Calculated properties

[r²SCAN] LiB2CN (space group Pnma): theoretical density = 2.83 g/cm^3, decomposition energy ΔEd (compound minus competing phases) = 439 meV atom⁻¹, cohesive energy = 5.65 eV per atom
[r²SCAN] monoclinic Co3 Si5 (space group C2/m): theoretical density = 5.57 g/cm^3, decomposition energy ΔEd (compound minus competing phases) = 138 meV atom⁻¹, cohesive energy = 4.97 eV per atom, electronic density of states at the Fermi level N(EF) = 0.26 per eV per atom
[r²SCAN] orthorhombic N5 W3 (space group Cmcm): theoretical density = 13.91 g/cm^3, decomposition energy ΔEd (compound minus competing phases) = 167 meV atom⁻¹, cohesive energy = 6.34 eV per atom, electronic density of states at the Fermi level N(EF) = 0.15 per eV per atom; vs lab value: W0.6N (alloy, δ_H^IV, P63): density = 10.63 g/cm³ (film, X-ray density from approximate composition)
[r²SCAN] tetragonal Cs2 Sn1 Zn1 (space group I4₁/amd): theoretical density = 4.19 g/cm^3, decomposition energy ΔEd (compound minus competing phases) = 19 meV atom⁻¹, cohesive energy = 1.75 eV per atom
[r2SCAN+rVV10] Cd4AlPTe4 (space group P21): theoretical density = 5.35 g/cm^3, decomposition energy ΔEd (compound minus competing phases) = 45 meV atom⁻¹, cohesive energy = 2.78 eV per atom
[r²SCAN] orthorhombic Al3 Sr1 (space group Cmcm): theoretical density = 2.91 g/cm^3, cohesive energy = 3.41 eV per atom, electronic density of states at the Fermi level N(EF) = 0.364 per eV per atom
[r²SCAN] Cu2GaGe (space group P-3m1): theoretical density = 7.25 g/cm^3, decomposition energy ΔEd (compound minus competing phases) = 55 meV atom⁻¹, cohesive energy = 3.66 eV per atom, electronic density of states at the Fermi level N(EF) = 0.19 per eV per atom
[r²SCAN] triclinic La2 O6 Pd1 Si1 (space group P1̄): theoretical density = 5.75 g/cm^3, decomposition energy ΔEd (compound minus competing phases) = 86 meV atom⁻¹, cohesive energy = 6.28 eV per atom
[r²SCAN] hexagonal C5 Cr4 Hf1 (space group P6₃/mmc): theoretical density = 8.17 g/cm^3, decomposition energy ΔEd (compound minus competing phases) = 257 meV atom⁻¹, cohesive energy = 5.80 eV per atom, electronic density of states at the Fermi level N(EF) = 0.34 per eV per atom
[r2SCAN+rVV10] monoclinic Au2 Ir1 Se6 W1 (space group C2/m): theoretical density = 8.86 g/cm^3, decomposition energy ΔEd (compound minus competing phases) = 134 meV atom⁻¹, cohesive energy = 4.21 eV per atom, electronic density of states at the Fermi level N(EF) = 0.36 per eV per atom
[SCAN] Sb2Se3 (space group Cmce): theoretical density = 5.64 g/cm^3; vs lab value: Sb2Se3 (orthorhombic, Pnma): density = 5.8 g/cm³
[r²SCAN] monoclinic Lu1 Mn2 Sc1 Si2 (space group P2₁/c): theoretical density = 6.21 g/cm^3, decomposition energy ΔEd (compound minus competing phases) = 4 meV atom⁻¹, cohesive energy = 4.69 eV per atom, electronic density of states at the Fermi level N(EF) = 0.66 per eV per atom
[r²SCAN] Sc2Rh5AlB2 (space group P4/mmm): theoretical density = 7.76 g/cm^3, cohesive energy = 5.83 eV per atom, electronic density of states at the Fermi level N(EF) = 0.382 per eV per atom
[r²SCAN] orthorhombic In1 N5 Ti3 (space group Cmcm): theoretical density = 5.77 g/cm^3, decomposition energy ΔEd (compound minus competing phases) = 127 meV atom⁻¹, cohesive energy = 5.71 eV per atom
[r2SCAN+U] tetragonal Co1 Li1 O4 Ru1 (space group P4₁22): theoretical density = 5.23 g/cm^3, decomposition energy ΔEd (compound minus competing phases) = 14 meV atom⁻¹
[r²SCAN] Ba2Cu6Ga11 (space group R-3m): theoretical density = 7.10 g/cm^3, cohesive energy = 3.25 eV per atom, electronic density of states at the Fermi level N(EF) = 0.339 per eV per atom
[r²SCAN] Ag5Fe3F14 (space group R-3m): theoretical density = 5.25 g/cm^3, cohesive energy = 3.81 eV per atom
[r²SCAN] Li2O (space group P63/mmc): theoretical density = 2.17 g/cm^3, decomposition energy ΔEd (compound minus competing phases) = 192 meV atom⁻¹, cohesive energy = 3.79 eV per atom; vs lab value: Li2O (CaF2 type, Fm-3m): density = 2.013 g/cm³; Li2O (Fm-3m): cohesive energy = 4.01 eV per atom (heats of formation)
[r²SCAN] monoclinic C1 Eu1 Ni3 Sm4 (space group P2₁/m): theoretical density = 7.78 g/cm^3, decomposition energy ΔEd (compound minus competing phases) = 108 meV atom⁻¹, electronic density of states at the Fermi level N(EF) = 0.76 per eV per atom
[r2SCAN+rVV10] Al2MoSe4 (space group P-1): theoretical density = 4.73 g/cm^3, decomposition energy ΔEd (compound minus competing phases) = 78 meV atom⁻¹, cohesive energy = 4.27 eV per atom
[r²SCAN] trigonal O3 Rh4 (space group P321): theoretical density = 9.26 g/cm^3, decomposition energy ΔEd (compound minus competing phases) = 106 meV atom⁻¹, cohesive energy = 4.86 eV per atom, electronic density of states at the Fermi level N(EF) = 0.42 per eV per atom
[r2SCAN+rVV10] triclinic Pd2 S12 Sn1 (space group P1̄): theoretical density = 3.42 g/cm^3, decomposition energy ΔEd (compound minus competing phases) = 45 meV atom⁻¹, cohesive energy = 3.48 eV per atom
[r2SCAN+rVV10] HfSe2S (space group P21/m): theoretical density = 6.86 g/cm^3, decomposition energy ΔEd (compound minus competing phases) = -6 meV atom⁻¹, cohesive energy = 5.06 eV per atom
[r2SCAN+rVV10] trigonal Sc2 Se3 (space group P3̄1m): theoretical density = 4.53 g/cm^3, cohesive energy = 5.24 eV per atom; vs lab value: Sc2 Se3 (Fddd): cohesive energy = 4.91 eV per atom (heats of formation); Sc2 Se3 (Sc2S3 type, orthorhombic, Fddd): density = 4.55 g/cm³ (298 K)
[r²SCAN] cubic Co2 Ir1 Mn1 (space group Fm3̄m): theoretical density = 11.93 g/cm^3, decomposition energy ΔEd (compound minus competing phases) = 83 meV atom⁻¹, cohesive energy = 5.10 eV per atom, electronic density of states at the Fermi level N(EF) = 0.43 per eV per atom
[r2SCAN+rVV10] GeS4 (space group P21): theoretical density = 2.52 g/cm^3, decomposition energy ΔEd (compound minus competing phases) = 12 meV atom⁻¹, cohesive energy = 3.50 eV per atom
[r²SCAN] monoclinic In2 O1 (space group P2₁/m): theoretical density = 6.65 g/cm^3, decomposition energy ΔEd (compound minus competing phases) = 125 meV atom⁻¹, cohesive energy = 3.45 eV per atom, electronic density of states at the Fermi level N(EF) = 0.24 per eV per atom; vs lab value: In2 O1 (phase not stated): density = 6.99 g/cm³
[r2SCAN+U] orthorhombic Ba1 Cl6 Ni2 (space group Pbcn): theoretical density = 3.64 g/cm^3, decomposition energy ΔEd (compound minus competing phases) = 97 meV atom⁻¹
[r²SCAN] trigonal H2 Li2 P2 Zn3 (space group P3m1): theoretical density = 2.93 g/cm^3, decomposition energy ΔEd (compound minus competing phases) = 37 meV atom⁻¹, electronic density of states at the Fermi level N(EF) = 0.05 per eV per atom
[r2SCAN+U] monoclinic Mn1 O5 Sr2 Y1 (space group P2₁/m): theoretical density = 5.22 g/cm^3, decomposition energy ΔEd (compound minus competing phases) = 71 meV atom⁻¹
[r²SCAN] monoclinic In1 O4 Rh1 Sr1 (space group P2₁/c): theoretical density = 7.06 g/cm^3, decomposition energy ΔEd (compound minus competing phases) = 22 meV atom⁻¹
[r2SCAN+U] orthorhombic Cu3 Li1 Mn5 O12 (space group I2₁2₁2₁): theoretical density = 5.23 g/cm^3